## Co₃Si (space group Pmmn, orthorhombic), (1 0 0)-oriented surface, 7.9 Å film
HSEsol results
magnetic moment per atom: 1.30 μ_B/atom